Computed values

## intermetallic CuPtAgAl (space group F-43m, cubic)
PBEsol results
lowest zone-center optical phonon frequency (negative if imaginary): 139.5 cm⁻¹

## tantalum niobium vanadium oxide (TaNb$_{2}$VO$_{10}$) (space group Cm, monoclinic)
PBEsol results
remark: doubtful
conduction-band effective mass: 0.64 m_0

## iridium tin sulfide (IrSnS$_{4}$) (space group P2/m, monoclinic)
r2SCAN+D3(BJ) results
mean density of states in a window of roughly ±0.2 eV centred on E$_{F}$: 0.441 states/eV per atom

## NbMo3CN3 (space group P3m1), +1.6% biaxial strain in the (0001) plane
LDA results
theoretical E$_{gap}$: 0.00 eV

## Hf4C3O (space group R-3m)
LDA results
remark: doubtful: it includes the strain energy of another functional's geometry
heat of formation: -1.53 eV/atom

## intermetallic FeAlSn (space group I4mm, tetragonal), +2.25% isotropic strain within the (001) plane
PBEsol results
M$_{orb}$ for the most magnetic atomic species: 0.045 μB
direction-averaged in-plane stress σ$_{ip}$ (positive for tension): 3.236 GPa

## C$_{6}$H$_{6}$Se$_{4}$ (space group P2$_{1}$, monoclinic)
HSE06+D3 results
theoretical E$_{g}$^dir: 1.743 eV

## intermetallic Ta$_{3}$VAu$_{2}$ (space group P1, triclinic)
PBEsol results
crystallographic density D$_{x}$: 16.51 g/cm3
average distance from each atom to its closest neighbor: 2.735 Å
lattice parameter a: 2.773 Å
cell parameter along the b axis: 5.511 Å
unit-cell parameter c: 6.834 Å
avg. 1NN shell distance (Ta site): 2.918 Å